First-principles data

ordered Ge0.5Si0.5C (R3m, No. 160), (11-20) facet, 7.9 Å slab by PET-OMAD-S (machine-learned potential) => E_surf 2.07 J/m²
intermetallic TaWMo (Fmm2, No. 42), (100) facet, 7.9 Å slab by PET-MAD-S 1.6 (machine-learned potential) => E_surf 3.58 J/m²
intermetallic AuCuSn2 (Imm2, No. 44), (010) facet, 5.2 Å slab by PBE (remark: doubtful: it includes the strain energy of another functional's geometry) => E_surf 0.84 J/m²
CoPdSi2 (P21), (100) surface, 13.8 Å film by SevenNet-0 (machine-learned potential) => E_surf 0.72 J/m²
intermetallic Fe2CoNi (P4/mmm, No. 123), (110) facet, 3.4 Å slab by LDA => E_surf 3.10 J/m²
ordered In0.4Al0.6As (R3m, No. 160), (11-20) facet, 4.1 Å slab by MACE-MPA-0 (machine-learned potential) => E_surf 0.48 J/m²
beta-NaFeO2-type LiInSe2, (010) facet, 8.4 Å slab by r2SCAN => E_surf 0.43 J/m²
InGaAl2N4 (Cm), (010) surface, 6.4 Å film by PBE+D3(BJ) (remark: doubtful: it includes the strain energy of another functional's geometry) => E_surf 1.97 J/m²
MgZnSe2 (P3m1), (11-20) surface, 8.3 Å film by PET-MAD-S 1.6 (machine-learned potential) => E_surf 0.43 J/m²
Ti2Ag (I4/mmm), (110) surface, 8.1 Å film by EAM (force field) => E_surf 1.27 J/m²
tantalum oxide Ta2O5 (Cmmm, No. 65), (010) facet, 6.6 Å slab by vdW-DF2 => E_surf 0.75 J/m²
A-Ce2O3, (0001) facet, 11.9 Å slab by SevenNet-l3i5 (machine-learned potential) => E_surf 0.66 J/m²
orthorhombic BaCl2 (Pnma, No. 62), (001) facet, 14.0 Å slab by r2SCAN (remark: doubtful: it includes the strain energy of another functional's geometry) => E_surf 0.32 J/m²
LiZrSiP (P4/nmm, No. 129), (100) facet, 5.3 Å slab by LDA => E_surf 2.19 J/m²
CuPt-ordered In0.5Ga0.5P (R3m, No. 160), (11-20) facet, 4.1 Å slab by PBE => E_surf 0.47 J/m²
potassium fluoride KF (Fm-3m, No. 225), (110) facet, 15.0 Å slab by PBEsol => E_surf 0.42 J/m²